DFT results

Calculations on the gas-phase reaction AlH2(N(CH3)2) → AlH2 + N(CH3)2 with ωB97M(2)//PBE0-D3(BJ) (remark: not checked against measurements) yield a heat of reaction, ΔH, at 298 K of 406.6 kJ mol⁻¹. With PW6B95-D3(BJ)//ωB97X-D3(BJ), we obtain for the gas-phase addition MoOCl4 + SiH2Cl2 → Mo(SiH2ClO)Cl5 (remark: not checked against measurements) a reaction enthalpy ΔH_r (298 K) of 39.1 kJ mol⁻¹. Calculations on the gas-phase reaction SbBr3 + HF → SbFBr2 + HBr with ωB97M-V//PBE0-D3(BJ) (remark: not checked against measurements) yield a ΔrH(298 K) of 22.2 kJ mol⁻¹, a ΔG_r at 298 K and 1 bar of 18 kJ mol⁻¹, a ΔG_r at 500 K and 1 bar of 14 kJ mol⁻¹ and a ΔG_r at 700 K and 1 bar of 10 kJ mol⁻¹. With r2SCAN-D4//ωB97X-D3(BJ), we obtain for the insertion reaction SiCl₄ + SiF₂ → SiCl₃SiClF₂ in the gas phase a reaction enthalpy ΔH_r (298 K) of -154.1 kJ mol⁻¹. Calculations on the gas-phase reaction MoOF4 + Si(CH3)(OSiH3)3 → MoO(CH3)F3 + SiF(OSiH3)3 (second reactant: a molecular model of a methyl; surface modeled: a low-k organosilicate) with PW6B95-D3(BJ)//ωB97X-D3(BJ) (remark: not checked against measurements) yield a reaction enthalpy ΔH_r (298 K) of -29.4 kJ mol⁻¹. With CCSD(T)//ωB97X-D3(BJ), we obtain for the gas-phase oxidative addition of NH₃ to RhH(CO)₃ to form RhH₂(NH₂)(CO)₃ (remark: the same calculation in ωB97M-V missed its lab check on transition metals' reaction enthalpies) a reaction enthalpy ΔH_r (298 K) of 83.2 kJ mol⁻¹. Calculations on the gas-phase reaction Hacac → CH3C(O)CHC(CH2)OH + H (Hacac: acetylacetone (enol)) with optB88-vdW//PBE0-D3(BJ) (remark: not checked against measurements) yield a heat of reaction, ΔH, at 298 K of 369.8 kJ mol⁻¹. Calculations on the vapor-phase ligand metathesis of IrH(CO)₄ with AlCl₃ giving IrCl(CO)₄ and AlHCl₂ with PBE0-D3(BJ)//ωB97X-D3(BJ) (remark: not checked against measurements) yield a reaction enthalpy ΔH_r (298 K) of 152.6 kJ mol⁻¹. With PW6B95-D3(BJ)//ωB97X-D3(BJ), we obtain for the gas-phase protolysis MoO2Br2 + HN(CH3)2 → MoO2(N(CH3)2)Br + HBr (remark: the same calculation in ωB97M-V missed its lab check on transition metals' reaction enthalpies) a reaction enthalpy ΔH_r (298 K) of 15.6 kJ mol⁻¹. Calculations on the gas-phase reaction GeH3(vinyl) → GeH2 + C2H4 with PBE0-D3(BJ) (remark: not checked against measurements) yield a ΔrH(298 K) of 145.2 kJ mol⁻¹ and a ΔS_rxn at 298 K and 1 bar of 140 J/(mol K). With RPBE//PBE0-D3(BJ), we obtain for the gas-phase reaction Al(CH3CH(CH2)CH3)2(acac) → Al(CH3CH(CH2)CH3)2 + acac (acac: acetylacetonate) (remark: not checked against measurements) a heat of reaction, ΔH, at 298 K of 481.4 kJ mol⁻¹. With r2SCAN-D4//PBE0-D3(BJ), we obtain for the gas-phase reaction SiHCl3 + H2O → SiHCl2(OH) + HCl a ΔrH(298 K) of -18.3 kJ mol⁻¹. Calculations on the gas-phase reaction SnCp2 + H2O → SnCp(OH) + CpH with PBE0-D3(BJ) (remark: not checked against measurements) yield a ΔrH(298 K) of 31.9 kJ mol⁻¹ and a ΔS_rxn at 298 K and 1 bar of 35 J/(mol K). Calculations on the gas-phase reaction AlBr3 + HF → AlFBr2 + HBr with r2SCAN-D4//PBE0-D3(BJ) yield a ΔrH(298 K) of -25.7 kJ mol⁻¹. With ωB97M(2)//PBE0-D3(BJ), we obtain for the gas-phase reaction Si(vinyl)F3 → SiHF3 + C2H2 (remark: not checked against measurements) a ΔrH(298 K) of 183.9 kJ mol⁻¹. With r2SCAN-D4//PBE0-D3(BJ), we obtain for the gas-phase reaction GaH3 + NH3 → GaH2(NH2) + H2 (remark: not checked against measurements) a ΔrH(298 K) of -45.7 kJ mol⁻¹.